DFT results

With RPA@r2SCAN, we obtain for NiWB₂ (nickel tungsten boride) (space group Pm, monoclinic) an alloy formation enthalpy from the Cmcm parent compounds WB and NiB of 44.83 meV atom⁻¹.